Calculated properties

Within HSE06+D3(BJ), a 2D form of monoclinic Sb₂Te₅ (C2/m) (3 layers) (remark: doubtful: the result may have an error that comes from the set-up or the analysis) is found to have a VBM depth below vacuum of 5.1 eV.

monoclinic InGa₂P₃ (100) (C2/m) (17.9 Å film) was studied in DFT-r2SCAN, where its VBM depth below vacuum equals 4.8 eV.